Calculated properties

1. intact In–O bond close to the interface between amorphous SiO2 and the amorphous InGaZnO4 beneath it (model 2), 0.4 Å into the amorphous SiO2 from interface 1, total charge 0, reaction: In-O + HF → In-F + H-O: r²SCAN + harmonic transition-state theory (remark: one path at one site in one model; the bonds that change differ from those named; only H's modes are counted, with one too many at the saddle; no tunnelling; not checked against measurements) kinetic isotope effect on the forward rate, hydrogen over deuterium (at 125 °C) 0.9, kinetic isotope effect on the forward rate, hydrogen over deuterium (at 400 °C) 1.0
2. O vacancy near the interface of nitrided SiO2 on Si(001), 0.2 Å into the amorphous SiO2 from interface 1, total charge 0, reaction: Si-Si + H2 → Si-H + H-Si: r²SCAN + harmonic transition-state theory (remark: one path at one site in one model; an end point may not be fully relaxed; only H's modes are counted; no tunnelling; not checked against measurements) kinetic isotope effect on the forward rate, hydrogen over deuterium (at 125 °C) 4.3, kinetic isotope effect on the forward rate, hydrogen over deuterium (at 400 °C) 2.8, kinetic isotope effect on the reverse rate, hydrogen over deuterium (at 125 °C) 4.8, kinetic isotope effect on the reverse rate, hydrogen over deuterium (at 400 °C) 2.5
3. threefold-coordinated Si atom (Si_3≡Si•) near the interface of HfO2/SiO2 on Si(001), 0.4 Å into the Si from interface 1, the upper (001) face of Si against SiO2, total charge 0, reaction: Si-H → bare Si + H in a nearby bond: r²SCAN + harmonic transition-state theory (remark: one path at one site in one model; only H's modes are counted; no tunnelling; the same calculation in HSE06 missed its lab check) kinetic isotope effect on the forward rate, hydrogen over deuterium (at 125 °C) 1.9, kinetic isotope effect on the forward rate, hydrogen over deuterium (at 400 °C) 1.6